Formula; Space group; Case; Theory; Remark; Result
bromine-passivated Si(100)-2×1 surface with one bromine atom on each dimer atom; -; etch step (*Si)2(*SiBr)SiBr + NH3(g) → (*Si)2(*SiBr)Si(NH2) + HBr(g) (NH3 replacing Br), 1.18 nm² cell; r2SCAN+rVV10; its k-points omit Γ, so the gap may be too wide; "highest occupied level of the slab (before the step, relative to vacuum) -5.95 eV; lowest unoccupied level of the slab (before the step, relative to vacuum) -4.47 eV; highest occupied level of the slab (after the step, with any gaseous product gone, relative to vacuum) -5.78 eV; lowest unoccupied level of the slab (after the step, with any gaseous product gone, relative to vacuum) -4.28 eV"
Al(N(CH₃)₂)2Cl* decomposition to Al(N(CH₃)₂)2* + Cl* on the Al termination of Ni₂Al₃(101̄1); -; -; r2SCAN+rVV10//rev-vdW-DF2; this method puts whole depositions too far uphill; reaction energy (each species adsorbed separately) 0.33 eV
lone Au ad-atom on Zr(0001); -; -; transition-state theory on RPBE with PBEsol's prefactor; "the same calculation in r2SCAN+rVV10 missed its lab check on barriers; the program warned about an electronic state; the slab's magnetism may be an artefact"; "rate per path of hopping in the easiest direction (25 °C) 6.3e+09 s⁻¹; rate per path of hopping in the easiest direction (100 °C) 1.9e+10 s⁻¹; rate per path of hopping in the easiest direction (250 °C) 6.4e+10 s⁻¹"
a-ZrSiO₄; -; one H2 molecule, at one cell's bottleneck, in a ring of 5 Zr, 4 Si and 9 O atoms, centred 2.04 Å from the nearest atom of the undisturbed glass, closest contact H to O 2.17 Å; PBE0-D3(BJ) on r2SCAN+rVV10 geometries; "not checked against measurements; a learned potential made the glass"; "barrier to permeation (highest point of the easiest path through the glass, relative to the free gas) 0.62 eV; barrier to diffusion (highest point of the easiest path through the glass, relative to the lowest site) 0.73 eV"
cubic gallium arsenide; F4̄3m; Al_Ga at the As core of the 90° Shockley partial dislocation, Burgers vector 1/6⟨112⟩, line along ⟨110⟩, glide plane (111), core structure: glide set, with the double-period reconstruction, one defect per 16.0 Å of line; r2SCAN; -; "distance from Al to its nearest atom (at the core, charge 0) 2.46 Å; Löwdin charge of Al (at the core, charge 0) 0.36 e; distance of its best site from the core's centre (charge 0) 4.5 Å; excess Voronoi volume of its best site in the clean core (charge 0) 6.0 %"
a free-standing (100) film of 6 cation layers cut from polar orthorhombic (Pca21) Hf0.5Zr0.5O2; -; polar axis c, Hf and Zr in alternate planes, 1×2 cell, bare, doped with 2 In for Hf and 1 O vacancy per 51 Å² cell, dopants in the outermost cation layer at the face with the lower vacuum level before doping; r2SCAN+rVV10; "not checked against measurements; the doped film is only metastable"; "solution energy (taking up bixbyite In2O3 and giving off monoclinic HfO2) 0.163 eV per In; change on doping in the vacuum-level step (face with the higher vacuum level before doping minus face with the lower vacuum level before doping) 0.17 eV"
2H-MoS2; P63/mmc; C on S's site next to F on S's site, 2H polytype, at the measured lattice, charge -1, Cs symmetry, atom: the defect's F, with 3 Mo and 1 C as neighbours; r2SCAN; -; "on-site force constant (stiffest axis, with all other atoms held) 9.67 eV/Å²; on-site force constant (middle axis, with all other atoms held) 2.89 eV/Å²; on-site force constant (softest axis, with all other atoms held) 2.70 eV/Å²"
amorphous ternary oxide containing gallium and zinc in a mole ratio of 2 to 1; -; O atom (neighbours Ga at 1.85 Å (which has 4 O), Ga at 1.88 Å (4 O), Zn at 1.97 Å (4 O)), defect-free, quenched sample 8, rearranged to a lower form, 1 eV broadening, energy scale calibrated to ZnO's measured peak; r2SCAN with a full core hole; "not checked against measurements; a learned potential made the glass"; "peak cross-section of the O K-edge absorption (1st of 2 peaks) 1.36 Mb; peak cross-section of the O K-edge absorption (2nd of 2 peaks) 0.40 Mb"
dissociative electron ionisation of an isolated NbCl₅(C₂H₄) molecule giving neutral NbCl₄(C₂H₄), Cl⁺ and 2 outgoing electrons; -; -; PBE0-D3(BJ)//ωB97X-D3(BJ); not checked against measurements; thermochemical threshold energy at 0 K 15.79 eV
amorphous SiO₂ with one OH group per six Si atoms (Si₃₆O₇₅H₆ model); -; reaction Si-O + CH3OH → Si-OCH3 + H-O of one molecule with one Si-O bond, at one 1.63 Å bond picked for a low transition state, with the attacked Si bonded to 4 O, and the leaving O to 2 Si at an angle of 138° to the bond; rev-vdW-DF2 on r2SCAN+rVV10 geometries; "the same calculation in r2SCAN+rVV10 missed its lab check on reaction energies; the glass is a bond-switching model"; reaction energy (from the free gas and the empty glass, negative if favourable) -0.19 eV
SiH₃CH₃* → CH₃* + SiH₃* on C54-TiSi₂(111) (Si-terminated) with 5.9 I/nm² preadsorbed; -; 1.36 nm² cell; rev-vdW-DF2; "not checked against measurements; the surface itself rearranges; the layer has a lower arrangement that the search missed"; reaction energy (each species adsorbed separately) 0.11 eV
baddeleyite-type hafnium oxide; -; Si substitutional on Hf paired with a Ta substitutional on Hf (Si_Hf–Ta_Hf), charge 0, C1 symmetry, atom: the defect's Si, with 3 O as neighbours; r2SCAN; -; "single-atom (Einstein) wavenumber (stiffest axis, with all other atoms held) 569 cm-1; single-atom (Einstein) wavenumber (middle axis, with all other atoms held) 498 cm-1; single-atom (Einstein) wavenumber (softest axis, with all other atoms held) 446 cm-1"